Computed values

[DD-PBE0 on HSE06 geometries] wurtzite GaN [P63mc], In on Ga's site next to a vacancy of Ga, charge -2, spin 1/2, about Cs symmetry, nucleus: Ga with 4 N at 1.94 to 1.95 Å, 4.4 Å from the atom with the most spin, mean of 2 alike: CQ(⁶⁹Ga) = 2.49 MHz, ∫(ρ↑ − ρ↓) dV over the atom's Voronoi cell = 0.001 electrons
[r2SCAN on HSE06 geometries] β-gallium sesquioxide, Zn atom occupying a Ga lattice site paired with an interstitial H atom (Zn_Ga–H_i), charge +1, spin 1/2, on the Ga site with 4 O at a mean 1.84 Å, about C1 symmetry, nucleus: Ga with 6 O at 1.92 to 2.06 Å, 2.04 Å from the atom with the most spin (remark: the sign means little, as η is near 1): CQ(⁶⁹Ga) = 10.7 MHz